According to r2SCAN meta-GGA, NbIr2 [I4_1/amd, No. 141] has a magnetic moment of 0.00 μB per atom.